Relaxed structures from a DFT study of a Ga vacancy near the interface of Si3N4 on the polar faces of Al0.25Ga0.75N

They can include metastable forms and reference structures, such as a clean host or a free molecule. Learned potentials proposed many of the starting structures, and made any amorphous part.

A periodic cell (Al20Ga54H21N146Si50, net moment 1 μB), relaxed in HSE06:
291
Lattice="11.4786 0 0 -0.4415 11.4701 0 -0.3003 -0.2072 23.7841" pbc="T T T"
H 7.272 10.317 0.015
N 10.185 1.201 0.435
N 0.038 6.636 0.529
N 9.17 4.409 0.674
N 6.977 1.979 0.801
N 3.815 2.712 0.825
N 0.748 3.544 0.806
N 6.085 5.024 0.764
N 2.135 8.893 0.783
N 10.536 9.677 0.768
N 4.288 11.076 0.764
N 8.299 7.371 0.915
N 5.243 8.041 0.914
N 3.102 5.807 0.957
N 7.461 10.423 1
N 1.604 0.419 1.091
Ga 8.727 2.503 1.242
Al 0.363 1.715 1.3
Ga 10.133 7.859 1.329
Al 0.816 10.145 1.346
Al 9.245 10.972 1.298
Ga 6.528 0.273 1.426
Ga 3.353 0.894 1.445
Ga 5.675 3.192 1.401
Ga 2.572 4.098 1.448
Ga 10.948 4.88 1.391
Ga 7.83 5.572 1.442
Ga 1.789 7.052 1.364
Al 4.764 6.267 1.455
Ga 6.987 8.632 1.544
Ga 3.895 9.327 1.485
N 0.119 1.986 3.144
N 0.8 9.775 3.193
N 9.231 10.938 3.22
N 3.773 1.026 3.315
N 8.772 2.519 3.251
N 10.959 4.868 3.305
N 10.092 7.841 3.288
N 6.541 0.198 3.374
N 5.667 3.335 3.359
N 2.577 4.056 3.398
N 7.828 5.548 3.365
N 4.83 6.327 3.375
N 1.741 7.098 3.363
N 3.908 9.313 3.413
N 6.953 8.612 3.451
Ga 6.987 2.014 3.94
Al 3.05 5.826 3.927
Ga 10.056 1.222 3.97
Ga 3.91 2.807 4.034
Ga 0.817 3.568 3.996
Ga 9.204 4.287 3.954
Al 6.098 5.062 3.983
Ga -0.034 6.623 3.996
Ga 8.331 7.337 3.984
Al 5.227 8.07 4.02
Al 2.186 8.818 4.026
Ga 10.518 9.654 3.95
Ga 7.462 10.427 3.977
Ga 4.384 11.092 4.083
N 10.101 1.226 5.899
N 6.993 1.958 5.907
N 3.905 2.759 5.95
N 0.781 3.55 5.926
N 9.258 4.3 5.901
N 6.115 5.044 5.865
N 3.005 5.84 5.851
N -0.026 6.561 5.942
N 8.343 7.36 5.916
N 5.2 8.127 5.896
N 2.179 8.843 5.904
N 10.543 9.652 5.881
N 7.435 10.454 5.924
N 1.721 0.461 5.961
N 4.387 11.119 6.005
Al 6.56 0.212 6.547
Ga 0.431 1.704 6.533
Ga 8.772 2.498 6.521
Ga 5.677 3.259 6.55
Ga 2.573 4.049 6.543
Al 10.987 4.801 6.531
Ga 7.881 5.558 6.505
Ga 4.779 6.318 6.524
Al 1.727 7.093 6.501
Ga 10.123 7.879 6.54
Ga 6.984 8.644 6.513
Al 3.902 9.36 6.544
Ga 0.856 10.19 6.527
Ga 3.43 0.954 6.56
Ga 9.226 10.916 6.556
N 6.55 0.214 8.446
N 10.995 4.793 8.424
N 7.834 5.553 8.438
N 1.733 7.09 8.388
N 3.93 9.325 8.427
N 3.449 1.005 8.546
N 0.415 1.709 8.537
N 8.762 2.502 8.46
N 5.642 3.286 8.502
N 2.617 4.007 8.495
N 4.833 6.314 8.48
N 10.11 7.909 8.478
N 6.952 8.625 8.455
N 0.851 10.176 8.531
N 9.22 10.913 8.502
Ga 9.205 4.309 9.034
Ga -0.034 6.603 9.031
Ga 8.321 7.359 9.022
Al 5.229 8.088 9.038
Al 1.726 0.453 9.143
Ga 10.1 1.238 9.112
Ga 6.988 1.998 9.101
Al 3.907 2.755 9.113
Ga 0.845 3.511 9.135
Al 6.114 5.033 9.059
Ga 3.026 5.813 9.1
Ga 2.155 8.857 9.115
Ga 7.437 10.407 9.093
Ga 4.318 11.136 9.072
Ga 10.573 9.693 9.194
N 8.347 7.38 10.93
N 5.217 8.081 10.924
N 3.909 2.769 11.013
N 9.2 4.312 10.958
N 6.134 5 10.951
N 2.969 5.842 11.045
N -0.015 6.641 10.955
N 4.273 11.042 11.013
N 1.695 0.451 11.086
N 10.071 1.294 11.057
N 7.042 1.979 11.07
N 0.824 3.499 11.134
N 2.183 8.803 11.084
N 7.436 10.408 11.055
N 10.561 9.754 11.216
Ga 10.973 4.864 11.53
Ga 6.47 0.164 11.598
Al 0.361 1.706 11.641
Al 8.791 2.576 11.582
Ga 5.675 3.229 11.635
Ga 7.866 5.618 11.585
Ga 4.787 6.269 11.563
Ga 10.102 7.901 11.607
Ga 6.987 8.594 11.57
Al 3.93 9.261 11.604
Ga 3.481 0.965 11.7
Al 1.672 7.071 11.681
Ga 2.607 4.057 11.786
Ga 9.137 11.026 11.756
Ga 0.948 10.12 11.859
H 0.243 1.51 13.222
H 3.736 1.126 13.289
N 6.097 0.018 13.43
N 8.942 2.945 13.388
N 10.796 5.198 13.457
N 8.077 5.766 13.5
N 5.011 6.1 13.46
N 9.987 7.811 13.5
N 6.976 8.273 13.457
N 1.388 7.155 13.553
N 4.055 8.684 13.559
N 5.572 3.139 13.738
N 2.949 4.28 13.664
N 9.018 0.006 13.813
N 1.575 9.833 13.816
H -0.018 4.534 13.879
Si 9.152 4.564 13.931
H 4.262 9.617 13.947
H 6.541 3.392 13.957
Si 8.391 7.407 14.009
Si 5.485 7.61 14.044
Si -0.219 6.838 14.116
Si 4.549 4.65 14.219
H 0.45 2.65 14.305
Si 2.379 8.347 14.314
Si 5.603 1.35 14.45
H 9.317 10.984 14.363
Si 6.955 11.196 14.493
Si 8.838 1.726 14.57
N 0.554 3.387 15.012
Si 2.173 3.906 15.127
Si 0.899 10.606 15.108
N 7.258 1.391 15.153
N 1.527 0.807 15.381
N 10.674 10.654 15.528
N 9.203 4.317 15.599
N 3.367 2.746 15.712
N 8.458 7.855 15.715
N 4.657 0.476 15.772
N 10.099 1.839 15.769
N 5.683 7.655 15.756
N 6.585 10.182 15.792
N -0.393 6.789 15.868
Si 10.616 3.459 16.025
N 4.697 4.839 15.952
N 2.803 8.049 16.008
Si -0.096 0.811 16.131
Si 3.023 1.184 16.144
H 9.043 5.109 16.205
N 1.94 5.254 16.257
Si 7.028 8.591 16.289
Si 9.799 7.583 16.746
Si 4.368 7.934 16.747
N 1.28 10.026 16.748
Si 4.53 3.349 16.844
Si 5.264 10.87 16.775
H 6.405 2.056 16.923
Si 0.484 5.752 17.005
Si 3.434 5.399 17.056
Si -0.37 10.201 17.146
Si 2.505 9.165 17.442
N 4.237 9.58 17.379
N 11.062 4.217 17.468
N 5.684 2.364 17.582
H 6.801 6.057 17.699
N 2.587 1.361 17.79
N 10.294 8.917 17.785
N -0.149 0.316 17.857
N 9.393 6.435 17.943
N 6.837 0.126 18.033
N 4.047 6.708 17.952
N 7.074 8.771 18.005
N 3.492 4.012 18.064
H 2.02 0.629 18.187
N 0.595 6.75 18.439
H 8.744 2.148 18.496
Si 7.923 6 18.65
Si 7.359 10.364 18.727
Si 2.668 2.737 18.795
Si 10.052 3.896 18.902
Si 5.901 1.285 19.008
N 9.639 2.214 18.97
N 8.347 4.436 19.2
Si 10.56 6.518 19.225
N 2.103 8.85 19.18
Si 10.354 0.689 19.264
N 8.968 10.675 19.347
Si 10.1 9.302 19.482
Si 6.492 8.129 19.566
Si 4.264 6.285 19.669
N 4.973 -0.057 19.811
N 1.294 3.037 19.823
Si 1.595 7.272 19.782
N 10.922 4.984 19.929
N 3.801 2.303 19.987
N 5.414 4.913 20.031
N 2.555 5.867 20.122
N 7.49 6.867 20.102
N 4.886 7.931 20.12
N 6.387 2.491 20.226
N 9.89 7.78 20.167
N 6.629 9.758 20.166
Si 7.095 4.062 20.293
N 2.129 0.323 20.355
N -0.034 9.894 20.434
Si 1.71 10.067 20.415
Si 1.119 4.668 20.455
Si 3.762 0.737 20.65
Si 4.886 3.373 20.612
Si 4.776 9.745 20.646
Si 1.117 1.603 20.894
H -0.392 10.709 20.944
N 10.977 0.941 20.986
Si 8.685 7.382 21.316
H 0.144 8.23 21.345
N 0.69 7.371 21.397
N 3.132 9.893 21.513
Si 7.253 10.098 21.76
N 8.356 0.286 21.997
N 7.338 4.329 22.033
N 0.772 4.838 22.168
N 9.538 6.036 22.211
N 8.196 8.753 22.171
H 7.548 0.836 22.303
N 4.051 0.94 22.33
N 4.499 3.645 22.269
N 5.523 10.152 22.251
Si 9.793 1.264 22.351
N 1.647 2.284 22.396
N 10.097 3.043 22.365
H 5.452 6.141 22.397
Si -0.173 6.245 22.486
Si 8.949 4.412 22.684
Si 5.754 4.751 22.793
Si 4.044 10.829 22.798
Si 3.411 2.414 22.889
Si 0.356 3.362 22.873
H 10.117 9.424 23.535
H 1.942 8.635 23.552
H 7.944 7.323 23.69
H 4.975 7.881 23.679

A periodic cell (Al20Ga54H21N146Si50, charge -1, net moment 2 μB), relaxed in HSE06:
291
Lattice="11.4786 0 0 -0.4415 11.4701 0 -0.3003 -0.2072 23.7841" pbc="T T T"
H 7.286 10.3 0.02
N 10.178 1.203 0.436
N 0.04 6.639 0.533
N 9.171 4.408 0.676
N 6.978 1.972 0.805
N 3.818 2.713 0.826
N 0.749 3.547 0.805
N 6.088 5.019 0.769
N 2.132 8.901 0.812
N 10.549 9.689 0.799
N 4.29 11.072 0.765
N 3.101 5.808 0.948
N 8.307 7.371 0.923
N 5.246 8.036 0.922
N 1.605 0.426 0.995
N 7.463 10.417 1.005
Al 0.375 1.703 1.289
Ga 8.729 2.497 1.251
Al 9.251 10.963 1.316
Ga 6.526 0.264 1.434
Ga 3.329 0.886 1.439
Ga 5.675 3.184 1.408
Ga 10.952 4.884 1.397
Ga 1.793 7.065 1.39
Ga 10.146 7.879 1.358
Ga 2.575 4.102 1.452
Ga 7.834 5.574 1.45
Al 4.76 6.264 1.461
Ga 3.888 9.322 1.498
Al 0.828 10.171 1.483
Ga 6.988 8.625 1.555
N 0.124 1.977 3.134
N 9.226 10.927 3.231
N 3.765 1.013 3.306
N 8.773 2.509 3.258
N 10.959 4.858 3.309
N 10.071 7.82 3.304
N 0.83 9.854 3.256
N 6.535 0.185 3.381
N 5.666 3.321 3.365
N 2.582 4.039 3.402
N 7.823 5.534 3.371
N 4.831 6.311 3.381
N 1.758 7.053 3.379
N 3.904 9.293 3.421
N 6.946 8.6 3.461
Ga 6.987 1.999 3.939
Al 3.051 5.811 3.937
Ga 10.606 9.658 3.927
Ga 10.068 1.203 3.964
Ga 3.907 2.786 4.031
Ga 0.817 3.558 3.99
Ga 9.206 4.28 3.953
Al 6.097 5.049 3.985
Ga -0.03 6.63 3.987
Ga 8.332 7.33 3.987
Al 5.215 8.061 4.021
Al 2.115 8.841 3.989
Ga 7.47 10.415 3.977
Ga 4.363 11.071 4.075
N 10.101 1.222 5.901
N 6.992 1.95 5.912
N 0.779 3.547 5.928
N 9.256 4.294 5.905
N 6.116 5.035 5.87
N 3.008 5.827 5.864
N -0.028 6.555 5.945
N 8.338 7.352 5.925
N 5.198 8.117 5.903
N 2.177 8.832 5.904
N 10.539 9.647 5.888
N 7.432 10.447 5.93
N 1.722 0.475 6.02
N 3.908 2.752 5.953
N 4.383 11.112 6.006
Al 6.556 0.202 6.54
Ga 0.425 1.706 6.541
Ga 8.772 2.49 6.517
Ga 5.677 3.252 6.547
Ga 2.572 4.04 6.541
Al 10.987 4.801 6.526
Ga 7.882 5.553 6.504
Ga 4.779 6.311 6.523
Al 1.727 7.091 6.49
Ga 10.124 7.879 6.529
Ga 6.981 8.637 6.509
Al 3.89 9.351 6.532
Ga 0.856 10.184 6.494
Ga 9.23 10.906 6.546
Ga 3.435 0.95 6.567
N 6.549 0.209 8.447
N 10.993 4.79 8.425
N 7.832 5.548 8.442
N 1.731 7.083 8.387
N 3.929 9.32 8.426
N 8.759 2.498 8.462
N 5.641 3.282 8.505
N 2.616 4.001 8.5
N 4.832 6.308 8.486
N 10.107 7.904 8.479
N 6.95 8.62 8.457
N 0.85 10.171 8.532
N 9.218 10.911 8.503
N 3.456 1.003 8.559
N 0.408 1.712 8.553
Ga 9.204 4.304 9.03
Ga -0.035 6.601 9.024
Ga 8.321 7.355 9.016
Al 5.227 8.084 9.032
Al 1.725 0.449 9.127
Ga 10.096 1.234 9.11
Ga 6.986 1.992 9.095
Al 3.907 2.751 9.113
Ga 0.843 3.51 9.134
Al 6.113 5.029 9.056
Ga 3.024 5.81 9.094
Ga 2.15 8.854 9.103
Ga 7.438 10.403 9.085
Ga 4.318 11.128 9.067
Ga 10.574 9.689 9.18
N 8.345 7.377 10.929
N 5.216 8.078 10.923
N 3.908 2.769 11.017
N 9.198 4.309 10.958
N 6.133 4.998 10.952
N 2.967 5.84 11.045
N -0.017 6.639 10.953
N 4.273 11.037 11.014
N 1.697 0.451 11.085
N 10.068 1.292 11.06
N 7.041 1.975 11.071
N 0.822 3.499 11.138
N 2.182 8.8 11.083
N 7.435 10.405 11.054
N 10.559 9.751 11.214
Ga 10.971 4.863 11.526
Ga 6.47 0.159 11.594
Al 0.361 1.704 11.634
Al 8.789 2.574 11.58
Ga 5.675 3.227 11.632
Ga 7.865 5.617 11.58
Ga 4.785 6.267 11.558
Ga 10.1 7.9 11.601
Ga 6.985 8.591 11.564
Al 3.927 9.258 11.598
Ga 3.482 0.962 11.692
Al 1.67 7.07 11.676
Ga 9.137 11.022 11.747
Ga 2.604 4.057 11.783
Ga 0.946 10.12 11.847
H 0.245 1.513 13.219
H 3.762 1.132 13.288
N 6.094 0.011 13.427
N 8.938 2.945 13.387
N 10.793 5.199 13.457
N 8.074 5.766 13.499
N 5.008 6.099 13.459
N 9.983 7.811 13.497
N 6.973 8.273 13.455
N 1.385 7.154 13.552
N 4.052 8.682 13.557
N 5.568 3.139 13.737
N 2.945 4.28 13.664
N 9.013 0.007 13.816
N 1.573 9.832 13.816
H -0.02 4.535 13.877
Si 9.149 4.564 13.929
H 4.261 9.617 13.942
H 6.537 3.39 13.959
Si 8.389 7.407 14.006
Si 5.482 7.61 14.041
Si -0.222 6.839 14.113
Si 4.545 4.65 14.216
H 0.447 2.65 14.301
Si 2.376 8.348 14.312
Si 5.588 1.345 14.439
H 9.312 10.985 14.363
Si 6.95 11.197 14.493
Si 8.831 1.725 14.568
N 0.551 3.386 15.01
N 7.249 1.392 15.148
Si 2.169 3.906 15.125
Si 0.895 10.604 15.108
N 1.523 0.806 15.38
N 10.671 10.653 15.529
N 9.2 4.317 15.597
N 3.363 2.745 15.709
N 8.455 7.856 15.714
N 4.65 0.473 15.77
N 10.094 1.839 15.767
N 5.68 7.656 15.754
N 6.581 10.182 15.791
N 4.693 4.839 15.949
N -0.396 6.79 15.867
Si 10.612 3.459 16.023
N 2.8 8.049 16.007
Si -0.101 0.811 16.131
Si 3.019 1.184 16.143
H 9.043 5.11 16.203
N 1.936 5.255 16.256
Si 7.025 8.592 16.289
Si 9.797 7.584 16.747
Si 4.364 7.934 16.745
N 1.277 10.026 16.748
Si 4.525 3.349 16.841
Si 5.26 10.871 16.775
H 6.399 2.054 16.918
Si 0.48 5.754 17.005
Si 3.43 5.399 17.055
Si -0.372 10.203 17.148
Si 2.501 9.164 17.443
N 4.234 9.58 17.377
N 11.059 4.218 17.464
N 5.679 2.364 17.576
H 6.802 6.057 17.694
N 2.582 1.363 17.787
N 10.291 8.919 17.785
N -0.152 0.318 17.856
N 9.392 6.435 17.942
N 4.045 6.708 17.95
N 6.833 0.128 18.03
N 7.071 8.773 18.004
N 3.488 4.012 18.06
H 2.023 0.629 18.191
N 0.592 6.752 18.438
H 8.734 2.149 18.514
Si 7.921 6 18.649
Si 7.355 10.366 18.727
Si 2.667 2.737 18.796
Si 10.05 3.897 18.901
Si 5.893 1.289 19.008
N 9.64 2.215 18.967
N 8.344 4.436 19.197
Si 10.558 6.52 19.227
N 2.099 8.85 19.179
Si 10.354 0.691 19.269
N 8.965 10.679 19.344
Si 10.095 9.304 19.483
Si 6.491 8.131 19.568
Si 4.263 6.286 19.67
N 4.969 -0.055 19.805
N 1.292 3.04 19.818
Si 1.591 7.273 19.785
N 10.92 4.984 19.924
N 3.807 2.3 19.978
N 5.412 4.912 20.024
N 2.553 5.869 20.118
N 7.488 6.866 20.099
N 4.884 7.932 20.117
N 6.388 2.494 20.221
N 9.884 7.782 20.166
N 6.625 9.76 20.164
Si 7.095 4.064 20.296
N 2.127 0.326 20.352
N -0.037 9.898 20.428
Si 1.708 10.07 20.416
Si 1.115 4.669 20.459
Si 4.885 3.374 20.612
Si 4.772 9.75 20.648
Si 3.76 0.736 20.653
Si 1.116 1.607 20.898
H -0.395 10.71 20.945
N 10.976 0.942 20.986
Si 8.683 7.381 21.32
H 0.143 8.232 21.345
N 0.686 7.371 21.392
N 3.13 9.899 21.507
Si 7.247 10.101 21.763
N 8.354 0.288 21.994
N 7.339 4.328 22.033
N 0.767 4.843 22.166
N 9.538 6.036 22.209
N 8.184 8.752 22.162
N 5.518 10.156 22.245
H 7.55 0.831 22.324
N 4.053 0.942 22.328
N 4.501 3.644 22.267
Si 9.791 1.263 22.366
N 1.654 2.301 22.385
N 10.099 3.044 22.363
H 5.455 6.134 22.397
Si -0.172 6.251 22.502
Si 8.951 4.411 22.69
Si 5.755 4.747 22.803
Si 4.04 10.83 22.807
Si 3.411 2.414 22.895
Si 0.359 3.366 22.877
H 1.918 8.666 23.58
H 10.192 9.457 23.564
H 7.953 7.32 23.699
H 4.975 7.874 23.687

A periodic cell (Al20Ga54H21N146Si50, charge -2, net moment 1 μB), relaxed in HSE06:
291
Lattice="11.4786 0 0 -0.4415 11.4701 0 -0.3003 -0.2072 23.7841" pbc="T T T"
H 7.297 10.368 0.034
N 10.152 1.232 0.438
N 0.027 6.636 0.53
N 9.159 4.417 0.68
N 6.961 1.982 0.83
N 0.723 3.565 0.829
N 6.08 5.021 0.777
N 2.123 8.884 0.809
N 10.53 9.645 0.772
N 4.417 10.96 0.765
N 3.827 2.815 0.884
N 8.288 7.369 0.924
N 5.245 8.01 0.946
N 3.079 5.831 0.999
N 7.5 10.437 1.02
Ga 8.7 2.504 1.248
N 1.494 0.411 1.252
Al 0.34 1.745 1.336
Ga 10.117 7.853 1.336
Al 9.282 10.983 1.312
Ga 6.476 0.262 1.417
Ga 5.615 3.162 1.412
Ga 10.936 4.889 1.401
Ga 7.807 5.574 1.442
Ga 1.777 7.066 1.388
Al 0.814 10.138 1.359
Ga 2.585 4.09 1.46
Al 4.753 6.259 1.465
Ga 6.974 8.654 1.536
Ga 3.89 9.353 1.495
Ga 1.698 0.467 3.203
N 9.241 10.953 3.237
N 0.288 1.86 3.257
N 8.772 2.526 3.265
N 10.946 4.878 3.316
N 10.087 7.852 3.298
N 0.852 9.996 3.287
N 6.524 0.208 3.387
N 5.655 3.332 3.386
N 2.557 4.083 3.428
N 7.818 5.556 3.373
N 4.825 6.329 3.396
N 1.723 7.117 3.389
N 3.892 9.313 3.436
N 6.948 8.626 3.456
N 3.479 0.971 3.639
Ga 10.102 1.26 3.945
Ga 6.984 2.017 3.923
Ga 9.195 4.294 3.948
Al 3.033 5.843 3.917
Ga 10.564 9.666 3.925
Ga 3.891 2.812 3.997
Ga 0.793 3.549 3.978
Al 6.086 5.06 3.982
Ga -0.044 6.629 3.994
Ga 8.324 7.352 3.972
Al 5.215 8.082 4.011
Al 2.134 8.861 4.003
Ga 7.464 10.449 3.956
Ga 4.361 11.112 4.042
N 1.714 0.475 5.935
N 10.099 1.239 5.904
N 6.992 1.966 5.913
N 0.773 3.565 5.939
N 9.252 4.31 5.909
N 6.113 5.054 5.875
N 3 5.857 5.861
N 8.338 7.369 5.919
N 5.199 8.135 5.901
N 2.17 8.855 5.911
N 10.541 9.66 5.884
N 7.434 10.463 5.924
N 3.902 2.777 5.955
N -0.035 6.57 5.954
N 4.386 11.127 6.007
Al 6.556 0.219 6.527
Ga 3.437 0.968 6.538
Ga 0.42 1.725 6.519
Ga 8.767 2.505 6.508
Ga 5.673 3.265 6.532
Ga 2.567 4.064 6.522
Al 10.982 4.811 6.526
Ga 7.878 5.569 6.496
Ga 4.774 6.328 6.511
Al 1.721 7.107 6.489
Ga 10.118 7.891 6.528
Ga 6.98 8.656 6.496
Al 3.896 9.37 6.522
Ga 0.85 10.193 6.509
Ga 9.223 10.927 6.533
N 6.547 0.22 8.442
N 10.99 4.801 8.428
N 7.83 5.561 8.44
N 1.727 7.099 8.387
N 3.927 9.331 8.421
N 3.442 1.011 8.539
N 0.416 1.714 8.536
N 8.76 2.51 8.46
N 5.639 3.292 8.501
N 2.614 4.016 8.493
N 4.83 6.321 8.482
N 10.106 7.917 8.479
N 6.949 8.632 8.452
N 0.848 10.189 8.527
N 9.217 10.92 8.497
Ga 9.2 4.315 9.025
Al 6.11 5.039 9.047
Ga -0.038 6.611 9.02
Ga 8.317 7.367 9.011
Al 5.226 8.095 9.024
Al 1.724 0.461 9.135
Ga 10.097 1.244 9.096
Ga 6.985 2.003 9.085
Al 3.902 2.762 9.095
Ga 0.844 3.518 9.119
Ga 3.023 5.821 9.086
Ga 2.152 8.866 9.099
Ga 7.435 10.414 9.078
Ga 4.315 11.142 9.052
Ga 10.569 9.701 9.178
N 6.131 5.005 10.947
N 8.345 7.383 10.926
N 5.215 8.086 10.918
N 3.906 2.773 11.004
N 9.197 4.316 10.955
N 2.966 5.847 11.04
N -0.018 6.646 10.95
N 7.434 10.412 11.049
N 4.271 11.046 11.003
N 1.693 0.455 11.082
N 10.069 1.297 11.05
N 7.04 1.982 11.065
N 0.822 3.503 11.128
N 2.18 8.808 11.078
N 10.559 9.757 11.212
Ga 10.971 4.868 11.518
Ga 6.467 0.168 11.588
Al 0.358 1.71 11.629
Al 8.789 2.579 11.571
Ga 5.671 3.231 11.622
Ga 7.864 5.622 11.577
Ga 4.784 6.273 11.553
Ga 10.1 7.904 11.6
Ga 6.985 8.597 11.561
Al 3.928 9.266 11.593
Ga 3.48 0.969 11.688
Al 1.669 7.076 11.671
Ga 9.135 11.029 11.743
Ga 2.604 4.061 11.775
Ga 0.946 10.124 11.851
H 0.243 1.513 13.211
H 3.73 1.125 13.277
N 6.096 0.018 13.422
N 8.942 2.944 13.38
N 6.975 8.27 13.45
N 10.796 5.197 13.45
N 8.077 5.764 13.495
N 5.008 6.099 13.453
N 1.386 7.154 13.546
N 9.986 7.808 13.494
N 4.053 8.683 13.552
N 5.568 3.138 13.731
N 2.946 4.279 13.656
N 9.017 0.004 13.807
N 1.572 9.828 13.814
H 6.538 3.39 13.948
H -0.018 4.532 13.872
Si 9.154 4.562 13.925
H 4.26 9.616 13.943
Si 8.391 7.405 14.006
Si 5.483 7.609 14.039
Si -0.22 6.836 14.112
Si 4.545 4.649 14.212
H 0.449 2.647 14.297
Si 2.378 8.343 14.313
Si 5.601 1.347 14.449
H 9.315 10.982 14.357
Si 6.953 11.195 14.488
Si 8.839 1.723 14.562
N 0.553 3.386 15.002
N 7.259 1.391 15.142
Si 2.172 3.902 15.121
Si 0.897 10.599 15.109
N 1.525 0.8 15.371
N 10.673 10.649 15.53
N 9.206 4.314 15.592
N 3.364 2.739 15.7
N 5.682 7.653 15.748
N 8.458 7.849 15.712
N 4.655 0.47 15.764
N 10.104 1.834 15.753
N 6.584 10.181 15.785
N 4.691 4.834 15.943
N -0.393 6.782 15.863
Si 10.616 3.452 16.022
N 2.8 8.039 16.002
Si -0.097 0.806 16.132
Si 3.021 1.179 16.138
H 9.045 5.102 16.203
N 1.94 5.25 16.249
Si 7.028 8.59 16.286
Si 9.801 7.577 16.749
Si 4.366 7.925 16.745
N 1.28 10.018 16.745
Si 4.528 3.342 16.835
Si 5.266 10.87 16.783
H 6.425 2.067 16.943
Si 0.487 5.746 17.005
Si 3.431 5.388 17.059
Si -0.369 10.2 17.152
Si 2.504 9.157 17.447
N 4.234 9.573 17.364
N 11.069 4.205 17.462
N 5.681 2.366 17.574
H 6.823 6.039 17.691
N 2.579 1.352 17.778
N 10.295 8.913 17.782
N -0.144 0.319 17.854
N 9.407 6.422 17.941
N 4.05 6.696 17.947
N 6.808 0.126 18.036
N 7.074 8.77 17.994
N 3.488 3.996 18.054
H 2.038 0.611 18.194
N 0.606 6.748 18.429
Si 7.935 5.988 18.655
Si 7.351 10.37 18.724
H 8.658 2.166 18.796
Si 2.704 2.707 18.808
Si 10.06 3.89 18.902
Si 5.834 1.294 19.028
N 9.656 2.213 18.962
N 8.361 4.431 19.215
Si 10.577 6.507 19.23
N 2.106 8.842 19.178
Si 10.365 0.685 19.277
N 8.972 10.677 19.33
Si 10.1 9.298 19.484
Si 6.5 8.125 19.563
Si 4.28 6.267 19.675
N 4.964 -0.099 19.812
Si 1.604 7.263 19.785
N 3.918 2.224 19.903
N 1.364 3.023 19.865
N 10.954 4.969 19.918
N 5.416 4.884 20.021
N 2.565 5.86 20.119
N 7.497 6.86 20.092
N 4.895 7.913 20.111
N 6.429 2.477 20.229
N 9.895 7.771 20.159
N 6.65 9.744 20.156
Si 7.1 4.06 20.309
N 2.14 0.319 20.37
N -0.027 9.892 20.421
Si 1.726 10.059 20.432
Si 1.146 4.654 20.478
Si 4.907 3.337 20.639
Si 3.781 0.698 20.696
Si 4.776 9.736 20.662
Si 1.129 1.586 20.941
H -0.386 10.704 20.939
N 10.983 0.93 20.995
Si 8.693 7.371 21.317
H 0.147 8.214 21.339
N 0.691 7.354 21.386
N 3.136 9.877 21.52
Si 7.251 10.088 21.762
N 8.363 0.278 21.986
N 7.331 4.332 22.041
N 0.777 4.826 22.178
N 9.544 6.025 22.199
N 8.207 8.744 22.157
N 5.536 10.146 22.219
H 7.554 0.816 22.311
N 4.49 3.595 22.268
N 4.071 0.917 22.357
Si 9.785 1.268 22.378
N 1.635 2.254 22.441
N 10.093 3.046 22.36
H 5.412 6.098 22.389
Si -0.169 6.232 22.501
Si 8.943 4.405 22.695
Si 5.724 4.718 22.817
Si 0.36 3.349 22.9
Si 4.067 10.807 22.873
Si 3.412 2.346 23.026
H 10.107 9.39 23.541
H 1.934 8.635 23.579
H 7.934 7.319 23.7
H 4.959 7.87 23.712
